Computed values

BaAg₂Sn₂ (103) surface (space group #139) by RPBE -> adsorption energy of N by RPBE 1.15 eV
Sr₂AgGe₂ (201̄) surface (space group #12) by RPBE -> adsorption energy of N by RPBE 0.12 eV